{"formula": "ScMgZn17", "sg": "R3m", "xc": "r2SCAN meta-GGA", "Sc-3d N(EF) per eV per Sc atom": 0.80, "Zn-3d N(EF) per eV per Zn atom": 0.006}
{"formula": "YZr2Zn", "sg": "P4mm", "xc": "r2SCAN meta-GGA", "avg. Bader charge (Y) [e]": 1.16, "avg. Bader charge (Zr) [e]": 0.17, "avg. Bader charge (Zn) [e]": -1.34}
{"formula": "LaTeS", "sg": "P4/nmm", "xc": "r2SCAN+rVV10", "K0 [GPa]": 68}
{"formula": "Rb2Al(IO3)6", "sg": "R-3", "xc": "r2SCAN meta-GGA", "computed E_gap with SO coupling [eV]": 0.00}
{"formula": "Ca3Ga4Ge2", "sg": "C2/m", "xc": "r2SCAN meta-GGA", "stiffness coefficient c46 [GPa]": -11.5}
{"formula": "CaScBO4", "sg": "P2_1/m", "xc": "r2SCAN meta-GGA", "mean Bader basin volume V_Bader of Ca [Å3]": 11.6, "mean Bader basin volume V_Bader of Sc [Å3]": 8.3, "mean Bader basin volume V_Bader of B [Å3]": 1.2, "mean Bader basin volume V_Bader of O [Å3]": 12.9}
{"formula": "RuB", "sg": "P-6m2", "xc": "r2SCAN meta-GGA", "450 nm reflectance [%]": 42, "550 nm reflectance [%]": 44, "633 nm reflectance [%]": 48, "650 nm reflectance [%]": 48}
{"formula": "Ca2Al2O5", "sg": "Ima2", "xc": "r2SCAN shifted to the HSE06 gap", "static refractive index n(0)": 1.75, "high-frequency relative permittivity": 3.07, "refractive index n (λ = 589 nm)": 1.77, "birefringence in the long-wavelength limit": 0.019, "Δn(589 nm)": 0.019, "Vd": 57}